First-principles data

r2SCAN ΔSCF run on germanium, B_{Ge}–F_{i} pair, at the measured lattice, charge 0, atom: F with 1 B at 1.50 Å and 1 Ge at 1.97 Å, part of the defect (remark: such values missed their lab check, which had only other elements; one k-point can split like atoms by about 0.3 eV) finished: F 1s BE shift referenced to the F_i defect with charge -1 = 4.22 eV, initial-state F 1s binding-energy shift with respect to the F interstitial with charge -1 = 3.57 eV, final-state contribution to the F 1s core-level shift relative to interstitial F in charge state -1 = 0.65 eV
PBE0-D3(BJ)//ωB97X-D3(BJ) run on gaseous Bi(OMe)2, name: dimethoxobismuth (remark: not checked against measurements) finished: vertical ionization energy = 7.59 eV, adiabatic IE = 7.14 eV, electron affinity (vertical) = 1.16 eV, EA_adiab = 1.47 eV, vertical detachment energy (VDE) of the anion = 1.53 eV
HSE06 hybrid DFT run on 4H-silicon carbide, sulfur hopping between interstitial positions, path: the lowest for long-range travel within one plane, charge 0 (remark: a rival form or path lies close; not checked against measurements) finished: ΔP_min, lowest principal value of the transition-state elastic dipole tensor less the orientational average of the ground-state one (P > 0 for expansion) = -1.4 eV, intermediate principal value of the saddle-point elastic dipole tensor relative to the orientation-averaged ground state (positive = expansive) = 0.1 eV, maximum eigenvalue of the elastic dipole difference P_saddle − ⟨P_gs⟩, with ⟨ ⟩ the average over orientations (positive = expansive) = 4.6 eV
DFT (PBEsol) run on otherwise H-covered Si(001)-2×1, band of the rock of SiH3 bonded to Si (2 modes per cell) at the reacting site after the step Si2H6(g) → SiH3* + SiH3* (at the two atoms of one dimer (bare Si and bare Ge)), 2.4 nm² cell (remark: not checked against measurements; the product may have lower forms; rough, from few k-points) finished: IR intensity per cell summed over both in-plane directions = 9.8 km/mol
LAK on r2SCAN geometries run on amorphous indium gallium zinc oxide with an atomic ratio of In:Ga:Zn = 3:1:1, O atom (bonded to 4 In at 2.11 to 2.37 Å), sample 3, generated by quenching, no defect introduced (remark: such values missed their lab check; a learned potential made the glass) finished: ¹⁷O quadrupolar coupling constant C_Q = 1.06 MHz
harmonic transition-state theory on rev-vdW-DF2 run on loss of one Br atom from adsorbed AlHBr2 to the Mo(110) surface, leaving AlHBr* and Br* (remark: this method missed its lab check on barriers; a bond is so stretched that an adsorbate may be little more than its pieces; the saddle is mainly another motion than the bond's breaking) finished: common logarithm of the rate constant of the back reaction in s⁻¹ per site, at 300 °C and unit coverages = 6.4
transition-state theory on rev-vdW-DF2//r2SCAN+rVV10 run on pristine TiN(100), reaction MoO2Cl2 → MoO2Cl* + Cl* at a full inhibitor layer of 1,2,4-triazole (bound by triazole → C2H2N3* + ½ H2; 5.6 per nm²), cell footprint 1.78 nm², gas pressure set to 10 Pa (remark: not checked against measurements; its electronic state is in doubt; the product can fall back, so it assumes a further step that takes 1 s; with estimated vibrations) finished: common logarithm of the net per-site reaction rate in s⁻¹ at 250 °C, competition from other reactions ignored = -13.4, common logarithm of the net per-site reaction rate in s⁻¹ at 400 °C, competition from other reactions ignored = -12.9, common logarithm of the net per-site reaction rate in s⁻¹ at 550 °C, competition from other reactions ignored = -13.1
CCSD(T) with measured sublimation enthalpies and rev-vdW-DF2's formation energy of the solid run on reaction TiBr4(g) + 7/6 Al(CH3)3(g) → TiAl(s) + 1/6 AlBr3(g) + 7/2 CH3Br(g) finished: reaction enthalpy at 298 K = 3.72 eV
optB88-vdW//rev-vdW-DF2 run on elementary step RuCl2(CO)3* + Al* → RuCl(CO)3* + AlCl* on Ru(0001) (remark: this method puts whole depositions too far uphill) finished: energy change of the surface reaction, each species adsorbed on its own = -0.98 eV
optB88-vdW//r2SCAN+rVV10 run on Cu (111), bare, reaction Hf(NMe2)4 → Hf(NMe2)3* + NMe2* (Hf(NMe2)4 = tetrakis(dimethylamido)hafnium) at a full inhibitor layer of pivalic acid (bound by tBuCOOH → C5H9O2* + ½ H2; 3.4 per nm²), simulation cell cross-section 1.48 nm² (remark: not checked against measurements; the inhibitors move aside, over an unknown barrier) finished: energy of the adsorbed products relative to the separated reactants = 1.59 eV
a mean-field microkinetic model on r2SCAN+rVV10//rev-vdW-DF2 (worse than guessing on published processes) run on thermal ALD Rh on Rh(211), pulse sequence [RhCl(PF3)2]2 → O3 → H2, doses: 10 Pa for 2 s then 100 Pa for 10 s then 100 Pa for 10 s, with 5 s purges (remark: this model missed its lab check; every site acts as a step edge in the model; the slab's lower magnetic state isn't used) finished: upper bound of the ALD temperature window, 50–400 °C scan = 400 °C
ωB97M-V//ωB97X-D3(BJ) run on gaseous NbO⁺, triplet, cation of: niobium monoxide (remark: the singlet is spin-contaminated, so the true gap is probably about twice this) finished: E(singlet) − E(triplet) = 0.35 eV
DD-PBE0 on HSE06 geometries run on α-quartz germanium dioxide, V_{O}–H_{i} pair, charge 0, spin 1/2, about C1 symmetry, nucleus: O with 1 H at 0.98 Å and 2 Ge at 1.80 to 2.17 Å, 3.75 Å from the atom with the most spin (remark: this charge is never the stable one) finished: ¹⁷O isotropic hyperfine coupling constant = -38.7 MHz, anisotropic ¹⁷O hyperfine coupling constant b (A∥ = a + 2b) = -2.57 MHz, ¹⁷O NQCC = 8.32 MHz, site spin magnetisation (Voronoi-cell integration) = 0.018 electrons
rev-vdW-DF2 run on atomic Cl on the Si-terminated NiSi2(111) surface, 2.0 Cl atoms/nm², most stable site finished: Cl height above the topmost atoms of the clean surface = 2.12 Å, Cl–Si NN distance = 2.09 Å, net Bader charge of Cl = -0.71 e
B2GP-PLYP-D3(BJ)//ωB97X-D3(BJ) run on gas-phase bond fission of SiH3(OH) yielding SiH2(OH) + H (remark: not checked against measurements) finished: bond cleavage energy at 0 K = 3.85 eV
r2SCAN+rVV10 run on initially bare GaAs(110), after adsorbing 2.2 HF per nm², 1.35 nm² cell (remark: from a provisional projection) finished: baseline mean ICOHP per surviving As–Ga back bond, prior to modification, surface As that goes on to bond 1 added H = -5.25 eV, ⟨ICOHP⟩ of intact As–Ga backbonds, after modification, surface As with 1 added H = -4.92 eV